Computed values

Calculations on amorphous As40Te42Se18 with r²SCAN+rVV10 (remark: a learned potential made the glass; this method failed its lab check; its conductivities tend to be low) yield a Allen-Feldman thermal conductivity (100 K) of 0.117 W/(m K), a Allen-Feldman thermal conductivity (150 K) of 0.121 W/(m K), a Allen-Feldman thermal conductivity (200 K) of 0.123 W/(m K), a Allen-Feldman thermal conductivity (250 K) of 0.124 W/(m K), a Allen-Feldman thermal conductivity (400 K) of 0.125 W/(m K) and a Allen-Feldman thermal conductivity (500 K) of 0.125 W/(m K). Calculations on (TiO2)0.953(Al2O3)0.047 glass with r²SCAN+rVV10 (remark: a learned potential made the glass; this method failed its lab check; its conductivities tend to be low) yield a Allen-Feldman thermal conductivity (600 K) of 1.52 W/(m K). Calculations on (SiO2)0.773(Li2O)0.153(Na2O)0.074 glass with r²SCAN+rVV10 (remark: a learned potential made the glass; this method failed its lab check; its conductivities tend to be low) yield a Allen-Feldman thermal conductivity (100 K) of 0.461 W/(m K), a Allen-Feldman thermal conductivity (150 K) of 0.643 W/(m K), a Allen-Feldman thermal conductivity (200 K) of 0.769 W/(m K), a Allen-Feldman thermal conductivity (250 K) of 0.859 W/(m K), a Allen-Feldman thermal conductivity (400 K) of 1.01 W/(m K) and a Allen-Feldman thermal conductivity (500 K) of 1.07 W/(m K). Calculations on amorphous Hf44Zr32Al16Ta8 oxide with r²SCAN+rVV10 (remark: a learned potential made the glass; this method failed its lab check; its conductivities tend to be low) yield a Allen-Feldman thermal conductivity (100 K) of 0.402 W/(m K), a Allen-Feldman thermal conductivity (150 K) of 0.576 W/(m K), a Allen-Feldman thermal conductivity (200 K) of 0.708 W/(m K), a Allen-Feldman thermal conductivity (250 K) of 0.805 W/(m K), a Allen-Feldman thermal conductivity (400 K) of 0.963 W/(m K) and a Allen-Feldman thermal conductivity (500 K) of 1.01 W/(m K).